Simulation summary

Task: estimate the BEEF-vdW result for the neutral N interstitial in scandium titanium tin oxide (Sc2Ti2Sn2O) (I4/mmm) (35-atom simulation cell, with respect to the elemental phases) (remark: doubtful: it includes the strain energy of another functional's geometry).
Answer: formation energy -0.93 eV

Q: What does HSE give for a P-on-N substitution (site 3 of 4) in tantalum niobium nitride (Ta2Nb5N7) (P-6m2) (dopant: P, 4.76%)?
A: The calculated gap between filled and empty levels is 0.000 eV.